Computed values

GAM run on copper(II) metasilicate (CuSiO3) (space group Pmma), Nb_Si defect, 12.5% Nb substitution (remark: not the ground state) finished: net spin moment of the cell = 6.999 μB, largest spin moment on one atom = 0.569 μB
SOGGA run on CdHgZn2Sn4Sb8 (space group C2) finished: theoretical band gap = 0.00 eV